Simulation summary

With GGA-PBEsol, we obtain for perovskite SrTiO3 ((111) film clamped to the lattice of BaSnO3, space group Cc, pseudocubic axes a ≤ b ≤ c, single domain at 0 K and fixed strain) (remark: the same calculation in r2SCAN+rVV10 missed its lab check; the cell is polar, so this may be a frozen ferroelectric's response; omits the quantum motion that keeps real SrTiO3 non-polar) an effective dielectric constant perpendicular to the film plane over a ±1 MV/cm field range of 33.0, an out-of-plane ΔP at 1 MV/cm (stiffer polarity) of 2.82 μC/cm2 and an out-of-plane energy storage density at 1 MV/cm (stiffer polarity) of 1.41 J/cm³.
Calculations on rutile TiO2 with 1 Y for Ti and 1 Sb for Ti in 8 formula units (lowest arrangement found, stress-free, space group C2/m, the ideal rutile cell's axes a ≤ b, single domain at 0 K and fixed strain) with r2SCAN+rVV10 with PBEsol's Born charges and ε∞ (remark: this method missed its lab check; functionals disagree on whether it's polar; undoped rutile TiO2 comes out much too soft) yield a c-axis relative permittivity between −1 and +1 MV/cm of 131, a field-induced polarization at 1 MV/cm along the c axis of 11.50 μC/cm2 and a stored energy density U under an electric field of 1 MV/cm along c of 5.36 J/cm³.